Compound & Symmetry & System & Functional & Mean nearest-neighbour (NN) distance of tantalum for a coordination number of 6 [Å] & Mean nearest-neighbour (NN) distance of niobium for a coordination number of 6 [Å] \\
\hline
ZrTaNbMoS8 & Cm & 1 + 1 superlattice & r²SCAN+D3(BJ) & 2.467 & 2.466 \\